Calculated properties

K2TlCu2Cl6 [C2/m] by r2SCAN+U+rVV10 => mean Bader charge (K) 0.88 e, mean Bader charge (Tl) 0.75 e, mean Bader charge (Cu) 0.75 e, mean Bader charge (Cl) -0.67 e
Ta3Nb13 [Amm2] by DFT-r2SCAN => mean Bader charge (Ta) -0.16 e, mean Bader charge (Nb) 0.04 e
Y11Nb3O24 [P1] by DFT-r2SCAN => mean Bader charge (Y) 2.24 e, mean Bader charge (Nb) 2.86 e, mean Bader charge (O) -1.38 e
La2YIn [P4/mmm] by DFT-r2SCAN => mean Bader charge (La) 0.49 e, mean Bader charge (Y) 0.95 e, mean Bader charge (In) -1.92 e
GaAl [C2/m] by DFT-r2SCAN => mean Bader charge (Ga) -0.43 e, mean Bader charge (Al) 0.43 e
NiPt3Al2 [Cmmm] by DFT-r2SCAN => mean Bader charge (Ni) 0.11 e, mean Bader charge (Pt) -1.48 e, mean Bader charge (Al) 2.16 e
Ti6IrGa3 [P2_1/m] by DFT-r2SCAN => mean Bader charge (Ti) 0.99 e, mean Bader charge (Ir) -2.24 e, mean Bader charge (Ga) -1.23 e
Ca2Au3Zn4Ge [P-4m2] by DFT-r2SCAN => mean Bader charge (Ca) 1.46 e, mean Bader charge (Au) -1.13 e, mean Bader charge (Zn) 0.21 e, mean Bader charge (Ge) -0.37 e